Simulation summary

Calculations on the Langmuir–Hinshelwood step Zn(C2H5)(a) + H(a) → Zn(a) + C2H6(a) on the (111) face of Ir with rev-vdW-DF2 yield a Zn-C bond length in the transition state (breaking bond) of 2.17 Å, a d(C–H) at the transition state for the incipient bond of 1.58 Å, a transition-state imaginary-mode wavenumber with immobile slab atoms, sign dropped of 1113 1/cm, a total net Bader charge of the adsorbed species in the TS geometry of 0.51 e and a zero-point vibrational energy correction to the forward reaction barrier of -0.06 eV.